Calculated properties

YbSi (Cmcm), -0.8% uniaxial strain parallel to [100] / r2SCAN+D3(BJ) (remark: 4f levels left out) / calculated band gap 0.0 eV